NTa (No. 189), Si on the N site; PBEsol on r²SCAN geometries (remark: not checked against measurements; may not be converged with the cell's size); solution energy of Si relative to bulk Si and N$_{2}$ 6.45 eV
RuSi (No. 221), Pt on the Ru site; DFT (r2SCAN) (remark: not checked against measurements; may not be converged with the cell's size); dissolution energy of Pt with elemental bulk Pt and Ru as reference states 1.49 eV
Si$_{2}$Zr (No. 63), C bound to the Si vacancy, the lowest of the inequivalent Si sites, C next to 2 Si, including the vacancy's formation, C taken from diamond, removed Si referred to the pure element; RPBE on rescaled r²SCAN geometries (remark: not checked against measurements); E$_{sol}$ (no ZPE) 2.02 eV
N$_{5}$Ta$_{4}$ (No. 87), Mn on the Ta site; PBEsol on r²SCAN geometries (remark: not checked against measurements); dissolution energy of Mn with elemental bulk Mn and Ta as reference states 2.57 eV
CMo$_{2}$ (No. 60), Mn on the C site; PBEsol on r²SCAN geometries (remark: not checked against measurements); solution energy of Mn relative to bulk Mn and diamond 4.45 eV
NbSi2 (P6222), interstitial W; DFT (r2SCAN) (remark: not checked against measurements); solution energy of W relative to bulk W 5.19 eV
AlMo$_{3}$ (No. 223), In on the Mo site; optB86b-vdW on r²SCAN geometries (remark: not checked against measurements); dissolution energy of In with elemental bulk In and Mo as reference states 2.40 eV
NZr (No. 225), Br bound to the Zr vacancy, Br next to 6 N and 4 Zr, including the vacancy's formation, Br taken from Br2 gas, removed Zr referred to the pure element; DFT (r2SCAN) (remark: not checked against measurements); E$_{sol}$ (no ZPE) 6.82 eV; solution energy E$_{sol}$ including zero-point energy 6.85 eV
RhSi (No. 62), Fe on the Rh site; PBEsol on r²SCAN geometries (remark: not checked against measurements); dissolution energy of Fe with elemental bulk Fe and Rh as reference states 1.17 eV
AlRh (No. 221), La on the Al site; PBEsol on r²SCAN geometries (remark: not checked against measurements); dissolution energy of La with elemental bulk La and Al as reference states 3.41 eV
NiSi$_{2}$ (No. 225), H interstitial, most stable site, H next to 8 Si and 6 Ni, H taken from H2 gas; DFT (r2SCAN) (remark: not checked against measurements); E$_{sol}$ (no ZPE) 1.73 eV; solution energy E$_{sol}$ including zero-point energy 1.73 eV
Si$_{2}$W (No. 139), Os on the Si site; optB86b-vdW on r²SCAN geometries (remark: not checked against measurements; may not be converged with the cell's size); dissolution energy of Os with elemental bulk Os and Si as reference states 3.55 eV